{"formula": "copper interstitial near the heterointerface of an amorphous Al2O3 film on amorphous InGaZnO4", "case": "depth of 1.2 Å in amorphous InGaZnO4 from interface 1, 4 O neighbor(s) in charge state +3, 3 O neighbor(s) in charge state +1", "xc": "HSE06 hybrid DFT", "remark": "one site in one model; one charge is only metastable; the glass itself may hold the carrier; not converged with the cell's size", "optical (vertical) transition level ε_opt(+3→+2) with respect to the valence band maximum of amorphous InGaZnO4 [eV]": 1.17, "relaxation energy after the vertical transition from charge +3 to +2 [eV]": 1.24, "mass-weighted distortion ΔQ (+3/+2) [amu^½ Å]": 4.3}